r²SCAN run on Sn5SbTe4 in I4/mmm, No. 139, (114)-oriented surface finished: E_surf = 0.24 J/m2
r²SCAN+U run on Ca3Mo2O7 in Cc, No. 9 finished: density = 4.62 g/cc, energy relative to the most stable decomposition products = 10 meV per atom
r²SCAN+rVV10 run on RbAuSe in Cmcm, No. 63 finished: maximum directional lattice thermal conductivity at 300 K from the Boltzmann transport equation with r2SCAN = 1.52 W/mK, increase in lattice thermal conductivity on isotopic purification at 300 K (dispersion-corrected r2SCAN) = 0.5 %
r²SCAN+rVV10 run on BiRhTe in Pca2_1, No. 29, (100)-oriented surface finished: E_surf = 1.01 J/m2